Computed values

Compound  Symmetry  Method  Enthalpy of formation [eV atom⁻¹]
Cu₂Cd₂O₅  I4₁/amd  r2SCAN  -0.8